Calculated properties

r2SCAN meta-GGA gives GaIn<sub>5</sub>Zr<sub>6</sub> [Immm, No. 71] a maximum ρλ over the transport axes of 21.6 ×10⁻¹⁶ Ω m².